Computed values

a collision-limit estimate on ωB97M-V//PBE0-D3(BJ) gives the gas-phase reaction Cr(CO)5(NMe3) → Cr(CO)4(NMe3) + CO (remark: not checked against measurements) a log10 of an upper bound on the high-pressure rate constant in s⁻¹ (200 °C) of 3.3, a log10 of an upper bound on the high-pressure rate constant in s⁻¹ (300 °C) of 5.9 and a log10 of an upper bound on the high-pressure rate constant in s⁻¹ (400 °C) of 7.6.
a collision-limit estimate on PBE0-D3(BJ) predicts that the gas-phase reaction [Be(OMe)2]2 → 2 Be(OMe)2 (remark: not checked against measurements) has a log10 of an upper bound on the high-pressure rate constant in s⁻¹ (200 °C) of -4.7, a log10 of an upper bound on the high-pressure rate constant in s⁻¹ (300 °C) of -0.2 and a log10 of an upper bound on the high-pressure rate constant in s⁻¹ (400 °C) of 2.9.
a collision-limit estimate on ωB97M-V//PBE0-D3(BJ) gives the gas-phase reaction Ga(CF3)Cl2 → GaCl2 + CF3 (remark: not checked against measurements) a log10 of an upper bound on the high-pressure rate constant in s⁻¹ (200 °C) of -12.0, a log10 of an upper bound on the high-pressure rate constant in s⁻¹ (300 °C) of -6.6 and a log10 of an upper bound on the high-pressure rate constant in s⁻¹ (400 °C) of -2.9.
a collision-limit estimate on ωB97M(2)//PBE0-D3(BJ) predicts that the gas-phase reaction LaCp2(SiMe3) → LaCp2 + SiMe3 (remark: not checked against measurements) has a log10 of an upper bound on the high-pressure rate constant in s⁻¹ (200 °C) of -5.3, a log10 of an upper bound on the high-pressure rate constant in s⁻¹ (300 °C) of -0.9 and a log10 of an upper bound on the high-pressure rate constant in s⁻¹ (400 °C) of 2.2.